Crystal; Space group; System; Theory; Remark; Result
monoclinic ZrO2; No. 14; Co(Zr), charge +2, spin 5/2, about C1 symmetry, nucleus: O with 1 Co at 1.73 Å and 2 Zr at 2.26 Å, 1.73 Å from the atom with the most spin; DFT-HSE06; "a lower, rearranged state exists; the ground state is unsure"; "isotropic part of the ¹⁷O hyperfine tensor -9.32 MHz; anisotropic ¹⁷O hyperfine coupling constant b (A∥ = a + 2b) -6.83 MHz; ¹⁷O quadrupole coupling constant -3.99 MHz; quadrupolar asymmetry parameter η_Q 0.89; Voronoi atomic spin population ρ 0.348 electrons; PAW-sphere s spin population of the atom 0.008 electrons"
α-quartz GeO2; -; N(O)-Al(Ge), charge 0, spin 1, about C1 symmetry, nucleus: O with 1 Al at 1.71 Å and 1 Ge at 1.71 Å, 2.82 Å from the atom with the most spin; r2SCAN on HSE06 geometries; in a test radical the isotropic part was over 25% off the all-electron value; "isotropic part of the ¹⁷O hyperfine tensor -4.27 MHz; anisotropic ¹⁷O hyperfine coupling constant b (A∥ = a + 2b) -2.94 MHz"
cubic Y2O3; Ia-3; Si on Y's site next to interstitial H, charge +1, spin 1/2, on the Y site with 6 O at a mean 2.28 Å, about C1 symmetry, nucleus: O with 1 Si at 1.67 Å and 3 Y at 2.34 to 2.63 Å, 1.67 Å from the atom with the most spin; PBEsol on HSE06 geometries; this charge is never the stable one; "isotropic part of the ¹⁷O hyperfine tensor -64.5 MHz; anisotropic ¹⁷O hyperfine coupling constant b (A∥ = a + 2b) -11.7 MHz; ¹⁷O quadrupole coupling constant -2.92 MHz; Voronoi atomic spin population ρ 0.078 electrons"
wurtzite AlN; -; Si(Al)-O(N), charge +1, spin 1/2, about Cs symmetry, nucleus: O with 3 Al at 1.82 Å, part of the defect, 2.6 Å from the atom with the most spin; r2SCAN on HSE06 geometries; "this charge is never the stable one; in a test radical the isotropic part was over 25% off the all-electron value"; "isotropic part of the ¹⁷O hyperfine tensor -159 MHz; anisotropic ¹⁷O hyperfine coupling constant b (A∥ = a + 2b) -19.9 MHz"
α-Al2O3; No. 167; Zr(Al)-Ca(Al), charge +1, spin 1/2, about C1 symmetry, nucleus: O with 4 Al at 1.86 to 1.98 Å, 2.61 Å from the atom with the most spin; PBEsol on HSE06 geometries; -; "isotropic part of the ¹⁷O hyperfine tensor -2.40 MHz; anisotropic ¹⁷O hyperfine coupling constant b (A∥ = a + 2b) -7.16 MHz; ¹⁷O quadrupole coupling constant 1.76 MHz; Voronoi atomic spin population ρ 0.043 electrons"
α-quartz SiO2; -; Na(i)-Zr(Si), charge 0, spin 1/2, about C1 symmetry, nucleus: O with 2 Si at 1.62 Å, 3.03 Å from the atom with the most spin; DFT-HSE06; this charge is never the stable one; "isotropic part of the ¹⁷O hyperfine tensor -18.9 MHz; anisotropic ¹⁷O hyperfine coupling constant b (A∥ = a + 2b) -0.77 MHz; ¹⁷O quadrupole coupling constant -5.17 MHz; quadrupolar asymmetry parameter η_Q 0.45; Voronoi atomic spin population ρ 0.030 electrons; PAW-sphere s spin population of the atom 0.002 electrons"
m-HfO2; -; Ti(Hf)-S(O), charge +1, spin 1/2, on the O site with 3 Hf at a mean 2.08 Å, about C1 symmetry, nucleus: O with 2 Hf at 2.06 to 2.09 Å, 1 Ti at 2.19 Å and 1 S at 2.27 Å, 2.27 Å from the atom with the most spin; DFT-HSE06; this charge is never the stable one; "isotropic part of the ¹⁷O hyperfine tensor -63.0 MHz; anisotropic ¹⁷O hyperfine coupling constant b (A∥ = a + 2b) -51.9 MHz; ¹⁷O quadrupole coupling constant -3.99 MHz; quadrupolar asymmetry parameter η_Q 0.18; Voronoi atomic spin population ρ 0.311 electrons; PAW-sphere s spin population of the atom 0.009 electrons"
rutile TiO2; -; Mo(Ti), charge +1, spin 1/2, about Cs symmetry, nucleus: O with 1 Mo at 1.79 Å and 2 Ti at 2.15 Å, 1.79 Å from the atom with the most spin; DFT-HSE06; its structure isn't quite that of the measured centre; "isotropic part of the ¹⁷O hyperfine tensor 5.31 MHz; anisotropic ¹⁷O hyperfine coupling constant b (A∥ = a + 2b) 2.47 MHz; ¹⁷O quadrupole coupling constant 0.49 MHz; quadrupolar asymmetry parameter η_Q 0.72; Voronoi atomic spin population ρ -0.024 electrons; PAW-sphere s spin population of the atom -0.001 electrons"
Hf1 O4 Zr1; No. 7; Si(Hf)-C(O), polar orthorhombic phase, Hf and Zr in alternate (001) planes, charge -1, spin 1/2, on the O site with 2 Hf and 2 Zr at a mean 2.19 Å, about C1 symmetry, nucleus: O with 2 Zr at 2.03 to 2.12 Å and 1 Hf at 2.04 Å, 2.48 Å from the atom with the most spin; DD-PBE0 on HSE06 geometries; this charge is never the stable one; "isotropic part of the ¹⁷O hyperfine tensor -41.2 MHz; anisotropic ¹⁷O hyperfine coupling constant b (A∥ = a + 2b) -9.83 MHz; ¹⁷O quadrupole coupling constant -0.87 MHz; Voronoi atomic spin population ρ 0.067 electrons"
rock-salt MgO; -; Nb(Mg), charge +1, spin 1, about D4h symmetry, nucleus: O with 5 Mg at 2.06 to 2.13 Å and 1 Nb at 2.18 Å, 2.18 Å from the atom with the most spin, mean of 2 alike; DFT-HSE06; -; "isotropic part of the ¹⁷O hyperfine tensor -0.60 MHz; anisotropic ¹⁷O hyperfine coupling constant b (A∥ = a + 2b) 3.24 MHz; ¹⁷O quadrupole coupling constant -1.06 MHz; quadrupolar asymmetry parameter η_Q 0.00; Voronoi atomic spin population ρ 0.097 electrons; p contribution to the site's PAW-sphere spin magnetisation 0.037 electrons"
antiferrodistortive SrTiO3; -; Tc(Ti), charge 0, spin 3/2, about C1 symmetry, nucleus: O with 1 Ti at 1.92 Å, 1 Tc at 1.99 Å and 3 Sr at 2.71 to 2.78 Å, 1.99 Å from the atom with the most spin, mean of 2 alike; r2SCAN on HSE06 geometries; "some of the distortion may be the host's own; in a test radical the isotropic part was over 25% off the all-electron value"; "isotropic part of the ¹⁷O hyperfine tensor -2.09 MHz; anisotropic ¹⁷O hyperfine coupling constant b (A∥ = a + 2b) 1.88 MHz"
beta-Ga2O3; -; Va(Ga)-Ca(Ga), charge -1, spin 1/2, on the Ga site with 4 O at a mean 1.84 Å and the Ga site with 6 O at a mean 2.00 Å, about C1 symmetry, nucleus: O with 3 Ga at 1.83 to 1.95 Å, 2.56 Å from the atom with the most spin; DFT-HSE06; -; "isotropic part of the ¹⁷O hyperfine tensor -4.33 MHz; anisotropic ¹⁷O hyperfine coupling constant b (A∥ = a + 2b) -2.31 MHz; ¹⁷O quadrupole coupling constant 6.99 MHz; quadrupolar asymmetry parameter η_Q 0.16; Voronoi atomic spin population ρ 0.011 electrons; PAW-sphere s spin population of the atom 0.001 electrons"
B4 ZnO; -; Li(Zn)-Ag(Zn), charge -1, spin 1/2, about Cs symmetry, nucleus: O with 3 Zn at 1.93 to 1.97 Å and 1 Ag at 2.09 Å, 2.09 Å from the atom with the most spin; r2SCAN on HSE06 geometries; in a test radical the isotropic part was over 25% off the all-electron value; "isotropic part of the ¹⁷O hyperfine tensor -20.2 MHz; anisotropic ¹⁷O hyperfine coupling constant b (A∥ = a + 2b) -18.8 MHz"
hafnon (HfSiO4); -; Y(Hf)-Ti(Hf), charge 0, spin 1/2, about C1 symmetry, nucleus: O with 1 Si at 1.67 Å, 1 Ti at 2.04 Å and 1 Hf at 2.69 Å, 2.21 Å from the atom with the most spin; DD-PBE0 on HSE06 geometries; -; "isotropic part of the ¹⁷O hyperfine tensor -67.4 MHz; anisotropic ¹⁷O hyperfine coupling constant b (A∥ = a + 2b) -69.5 MHz; ¹⁷O quadrupole coupling constant 7.37 MHz; Voronoi atomic spin population ρ 0.427 electrons"